[r²SCAN] (100)-oriented tetragonal Fe1 Ir1 Pt6 surface (#139), 9.6 Å film: net magnetic moment μ = 0.66 Bohr magnetons per atom
[HSE] rhombohedral Mn1 Pd1 Te2 (#160), nanosheet, 1 layer (remark: doubtful): E_vac − E_F = 5.32 eV
[LDA] orthorhombic Cu5 Zn6 (#71): density of states N(E) averaged over approximately E_F ± 0.4 eV = 0.266 states/eV per atom
[PET-OMat-S (machine-learned potential)] monoclinic ordered AlP0.375As0.5Sb0.125 (#6), neutral P vacancy (V(P)) (site 2 of 3), 64-atom cell, from the pure elements: defect formation enthalpy ΔH_f = 3.60 eV
[HSE] (110)-oriented tetragonal O1 Zn1 surface (#108), 13.5 Å film: computed bandgap energy = 2.87 eV; vs expt.: bulk O1 Zn1 (hexagonal, P63mc): band gap = 3.3 eV
[HSE] (110)-oriented orthorhombic Po2 Rb3 Se2 Ta1 surface (#42), 8.5 Å film: mean NN distance = 2.861 Å, slab thickness between the outermost nuclei = 7.381 Å, shortest interatomic distance = 2.352 Å
[EAM (force field)] tetragonal Ag4 Al1 Co2 Cu1 (#99): average volume per atom = 15.0 Å³ per atom
[HSE] (010)-oriented monoclinic C1 Ga2 Mn2 Sc2 surface (#12), 6.6 Å film: E_vac − E_F = 3.58 eV